Ti3Si in Pm-3m
functional: r2SCAN
unscreened Drude plasma energy: 3.64 eV
position of the lowest plasmon resonance: 17.31 eV
solar-weighted absorptance of an optically thick sample: 38 %
daylight transmission at 10 nm thickness: 22 %
interband ε2 averaged over 800–2500 nm: 52

tetragonal AlHf₅Zn₄ in P4/mmm
functional: r2SCAN
ρλ product along the least favorable axis: 53.1 ×10⁻¹⁶ Ω m²

Y2PtCu3 in Pmm2
functional: r2SCAN
NN Cu–Cu separation: 2.38 angstrom
nearest-neighbour Pt–Cu distance: 2.51 angstrom
nearest-neighbour Y–Cu distance: 2.98 angstrom
nearest-neighbour Y–Pt distance: 3.01 angstrom

monoclinic Pd₅Sn in C2/m
functional: r2SCAN
density of states at the Fermi energy including spin-orbit interaction: 0.55 per eV per atom

Li4BaCu3F12 in Im-3
functional: r2SCAN+U
barium 5p occupation number per atom: 5.9
Ba 5p-band center vs. VBM (occupied states): -8.81 eV
copper 3d occupation number per atom: 9.1
Cu 3d-band center vs. VBM (occupied states): -2.26 eV
fluorine 2p occupation number per atom: 5.8
F 2p-band center vs. VBM (occupied states): -2.16 eV

triclinic C₁₆H₃₆N₄NiO₄P₂S₄ in P-1
functional: HSE06
calculated min. direct gap: 3.41 eV
calculated energy gap including spin-orbit interaction: 3.37 eV

BaAuTeF in P4/nmm
functional: r2SCAN+rVV10 shifted to the HSE06 gap
calculated energy difference ΔE (absorption onset minus band gap): 0.43 eV
E_onset (direct absorption, α = 10/μm): 2.77 eV
absorption coefficient at 589 nm from direct transitions: 2.2 per μm
ideal solar cell efficiency for a 0.5 μm thick absorber with direct absorption only: 18.1 %

trigonal CeCl₆Li₂ in P-31c
functional: r2SCAN+rVV10
formation energy relative to the convex hull: 19 meV/atom
cohesive energy of the solid: 3.92 eV per atom
mass density: 2.83 g/cm³

monoclinic LaO₁₂Ti₆ in Cm
functional: HSE06
largest sphere-integrated Ti moment magnitude: 0.64 μB

orthorhombic Ga₂PdSc in Cmcm
functional: r2SCAN
unscreened Drude plasma energy: 4.36 eV
minimum unscreened plasma energy over polarizations: 4.08 eV
position of the lowest plasmon resonance: 14.13 eV
−ε1/ε2 at 633 nm: 0.03
solar-weighted absorptance of an optically thick sample: 43 %
daylight transmission at 10 nm thickness: 25 %

SrAg2PbBr6 in R-3
functional: r2SCAN+rVV10
formation energy relative to the convex hull: 52 meV/atom
cohesive energy of the solid: 3.19 eV per atom
mass density: 5.16 g/cm³
SOC-corrected formation energy: -1.135 eV per atom

tetragonal La₃N₃Ni₂P₂ in I4/mmm
functional: r2SCAN
average atomic basin volume of lanthanum from Bader analysis: 19.7 Å³
average atomic basin volume of nickel from Bader analysis: 11.6 Å³
average atomic basin volume of phosphorus from Bader analysis: 13.0 Å³
average atomic basin volume of nitrogen from Bader analysis: 15.5 Å³

TiNiRuRh in Pmmm
functional: r2SCAN
rhodium 4d occupation number per atom: 8.3
rhodium 4d band centre (filled states only, Fermi level at zero): -3.13 eV

triclinic C₈H₈Cl₂CuNO₂ in P-1
functional: r2SCAN+rVV10
nearest-neighbour H–O distance: 1.02 angstrom
nearest-neighbour N–H distance: 1.03 angstrom
nearest-neighbour H–C distance: 1.08 angstrom
nearest-neighbour C–O distance: 1.23 angstrom
nearest-neighbour N–C distance: 1.34 angstrom
nearest-neighbour Cu–C distance: 2.03 angstrom

hexagonal C₂Mn₃Zn in P6₃/mmc
functional: r2SCAN
reflectivity at 450 nm: 44 %
reflectivity at 550 nm: 52 %
reflectivity at 633 nm: 57 %
reflectivity at 650 nm: 58 %

orthorhombic Ga₅Hf₃ in Cmcm
functional: r2SCAN
unscreened Drude plasma energy: 3.36 eV
minimum unscreened plasma energy over polarizations: 3.20 eV
position of the lowest plasmon resonance: 15.77 eV
solar-weighted absorptance of an optically thick sample: 45 %
daylight transmission at 10 nm thickness: 21 %
width of the photon-energy range with hyperbolic dispersion: 0.00 eV